{"compound": "gas-phase electron-impact dissociative ionization Cd(OH) + e⁻ → Cd⁺ + OH + 2e⁻", "method": "ωB97M-V//ωB97X-D3(BJ)", "remark": "not checked against measurements", "thermochemical threshold energy at 0 K [eV]": 10.20}
{"compound": "gas-phase dissociative electron attachment e⁻ + SiCpH3 → SiH3 + Cp⁻", "method": "ωB97M-V//ωB97X-D3(BJ)", "remark": "not checked against measurements", "thermochemical threshold energy at 0 K [eV]": 1.22}
{"compound": "polar dissociation of an isolated SiCl3(NH2) molecule to SiCl3⁺ and NH2⁻ by electron impact", "method": "r²SCAN-D4//ωB97X-D3(BJ)", "remark": "not checked against measurements", "thermochemical threshold energy at 0 K [eV]": 11.81}
{"compound": "process CrOF3(g) + e⁻ → CrF3(g) + O⁺(g) + 2e⁻", "method": "ωB97M-V//ωB97X-D3(BJ)", "remark": "not checked against measurements; unsure, as CCSD(T) disagrees", "thermochemical threshold energy at 0 K [eV]": 17.19}
{"compound": "the gas-phase ion-pair formation e⁻ + Zr(OtBu)3 → Zr(OtBu)2⁺ + OtBu⁻ + e⁻", "method": "ωB97M-V//ωB97X-D3(BJ)", "remark": "not checked against measurements", "thermochemical threshold energy at 0 K [eV]": 8.99}
{"compound": "the gas-phase dissociative ionization e⁻ + ReOF → ReF⁺ + O + 2 e⁻", "method": "CCSD(T)//ωB97X-D3(BJ)", "remark": "not checked against measurements; a large triples correction", "thermochemical threshold energy at 0 K [eV]": 14.87}
{"compound": "the gas-phase dissociative ionization e⁻ + Ir(SiH3)(CO)3 → Ir(CO)3 + SiH3⁺ + 2 e⁻", "method": "CCSD(T)//ωB97X-D3(BJ)", "remark": "not checked against measurements", "thermochemical threshold energy at 0 K [eV]": 11.29}
{"compound": "the gas-phase dissociative ionization e⁻ + InMe2(SMe) → InMe2⁺ + SMe + 2 e⁻", "method": "PBE0-D3(BJ)//ωB97X-D3(BJ)", "remark": "not checked against measurements", "thermochemical threshold energy at 0 K [eV]": 8.87}
{"compound": "process RuO2I(g) + e⁻ → RuOI(g) + O⁺(g) + 2e⁻", "method": "CCSD(T)//ωB97X-D3(BJ)", "remark": "not checked against measurements; some of this molecule's thresholds have a large triples correction; a ground state's spin is unsure", "thermochemical threshold energy at 0 K [eV]": 18.80}
{"compound": "gas-phase dissociative ionization e⁻ + iPr → CH3CH⁺ (rearranged) + CH3 + 2 e⁻", "system": "parent molecule: isopropyl radical", "method": "ωB97M-V//ωB97X-D3(BJ)", "remark": "not checked against measurements", "thermochemical threshold energy at 0 K [eV]": 11.41}
{"compound": "process SiCl2(CO)(g) + e⁻ → SiCl(CO)(g) + Cl⁺(g) + 2e⁻", "method": "r²SCAN-D4//ωB97X-D3(BJ)", "remark": "not checked against measurements", "thermochemical threshold energy at 0 K [eV]": 16.47}
{"compound": "gas-phase dissociative electron attachment e⁻ + triaz → (CH3)2CHNNNC(CH3)2⁻ + H", "system": "parent molecule: the neutral radical of the 1,3-diisopropyltriazenido ligand", "method": "r²SCAN-D4//ωB97X-D3(BJ)", "remark": "not checked against measurements", "thermochemical threshold energy at 0 K [eV]": 1.39}